At the r2SCAN+U, with HSE06's ε∞ level, Gd3CuO6 (P-1) shows a highest optical phonon frequency for q → 0 including the nonanalytic term of 673 1/cm.
At the Boltzmann equation in PET-MAD, on a structure that the potential relaxed and DFT didn't level, hexagonal CSeTi2 (P6_3/mmc) (temperature: 300) shows a mode-averaged relative phonon linewidth ⟨Γ/ω⟩ (MLFF + BTE, 300 K) of 0.52 %, a coherence (tunnelling) conductivity normalised to total κ_L at 300 K (BTE, MLIP force constants) of 0.52 %, a fraction of the scattering of heat-carrying phonons arising from four-phonon (4ph) processes at 300 K in a Boltzmann transport calculation with a machine learning interatomic potential (MLIP) of 9.3 % and a MLIP-BTE mean free path Λ_50 at 50% thermal conductivity accumulation at 300 K of 45.4 nm.
According to DFT (r2SCAN), orthorhombic intermetallic SrPtIn (Pnma) has a V/N of 24.5 Å3/atom.
At the DD-r2SCANH with spin-orbit coupling level, orthorhombic Hg2ZnS3 (mercury zinc sulfide) (Cmc2_1) shows a DD-r²SCANH direct–fundamental gap difference E_g,dir − E_g of 0.00 eV.